We ran r²SCAN+rVV10 on ordered BeHf0.5Zr0.5Te (space group #11) and found that its shear modulus is 40 GPa and its Young's modulus is 95 GPa.

We ran r²SCAN on YMgPd2 (space group #225) and found that its shear modulus is 25 GPa and its Young's modulus is 70 GPa.

We ran PBEsol on BaLaScRuSiO3 (space group #129) and found that its shear modulus is 60 GPa and its Young's modulus is 156 GPa.

When GdCuGe24Si32P5H (space group #1) is calculated with r²SCAN, the shear modulus is 58 GPa and the Young's modulus is 140 GPa.